First-principles data

Formula  Symmetry  System  Method  Change in net magnetic moment per vacancy [μB]
monoclinic Mg₃Ag₆Ga  P2₁/m  neutral Vac_Ag defect  DFT-r2SCAN  0.00
Bi4Te3S3  R3m  neutral S vacancy  r2SCAN+rVV10  0.00
CaCe2PN5  I4/mcm  neutral Ca vacancy  DFT-r2SCAN  0.00
orthorhombic CrVO₄  -  neutral Va_O defect  r2SCAN+U  2